Calculated properties

Al₃NiFe₂ [Pmmm] was studied in r²SCAN, where its log-log slope of magnetic moment versus volume equals 1.51 and its bulk modulus equals 130 GPa.

Within r²SCAN+U, AgCoF3 [C2/m] is found to have a spacing between the uppermost valence band and the next one of like spin of 0.10 eV.

Within r²SCAN, Nb₅SiAs₂ [I4/mcm] (remark: metallic, and in good metals electrons carry most of the heat) is found to have a Pugh's ductility index (B/G) of 1.92, a longitudinal elastic wave velocity (v_l) of 6.40 km s⁻¹, a transverse acoustic velocity of 3.55 km s⁻¹, a mean sound speed of 3.95 km s⁻¹, a Debye temperature T_D of 465 K and a lower limit of lattice thermal conductivity of 1.2 W/m-K.

Within r²SCAN, PdSc₂Ge₃ [Cm] is found to have a 11 component of the elastic stiffness tensor in Voigt notation of 149 GPa, a 12 component of the elastic stiffness tensor in Voigt notation of 79.8 GPa, a 13 component of the elastic stiffness tensor in Voigt notation of 60.4 GPa, a 22 component of the elastic stiffness tensor in Voigt notation of 146 GPa, a 23 component of the elastic stiffness tensor in Voigt notation of 85.2 GPa and a 33 component of the elastic stiffness tensor in Voigt notation of 160 GPa.

Within r²SCAN, GaPtIrMn [I-4m2] is found to have a DOS(E_F) (with SOC) of 0.20 per eV per atom.

Within r²SCAN with spin–orbit coupling, PdCdSr₃O₆ [R-3c] is found to have a spin splitting of the valence band of 0.00 meV, a coefficient α of the SOC-induced valence-band spin splitting of 0.00 eV Å, a spin splitting Δ_CB of 0.00 meV and a conduction-band spin-splitting coefficient α of 0.00 eV Å.

GeVSe3 [P21/m] was studied in r²SCAN+rVV10, where its shear modulus G equals 21.9 GPa, its modulus of elasticity in tension equals 55.5 GPa, its Poisson's ratio ν equals 0.27, its ρ equals 5.52 g/cm^3, its bulk modulus equals 34.0 GPa and its universal elastic anisotropy index equals 6.0.

V₂MnTe₄ [C2/m] was studied in r²SCAN, where its Mn spin moment magnitude (with SOC) equals 4.30 Bohr magnetons, its V spin moment magnitude (with SOC) equals 2.24 Bohr magnetons and its total m_s (with SOC) equals 9.04 μB per formula unit.